DFT results

GGA-PBEsol gives a neutral Ni vacancy in Fe7Ni (space group R-3m) (supercell size: 32 atoms) an average outward displacement of the defect's nearest neighbors of -0.084 Å and a largest displacement of a host atom of 0.088 Å.
r²SCAN gives a neutral Se vacancy in GeSe2 (space group I-42d) (supercell size: 30 atoms) an average outward displacement of the defect's nearest neighbors of -0.389 Å and a largest displacement of a host atom of 0.600 Å.